Simulation summary

When an m-Hf0.5Zr0.5O2 (001) slab in vacuum (P21/c, 6 cation layers) (interleaved Hf and Zr planes, top and bottom surfaces each with 2 NH3 adsorbed per 27 Å² cell) is calculated with one-shot HSE06 on r2SCAN+rVV10 orbitals and geometries (remark: not checked against measurements; the lowest empty level may be a vacuum state; sensitive to the arrangement of H; the k-mesh can miss a band edge), the electron affinity (EA) at the higher-vacuum-level face is 0.82 eV, the electron affinity Eea of the termination with the lower vacuum energy is 0.64 eV and the calculated energy gap (counting any surface states) is 4.28 eV.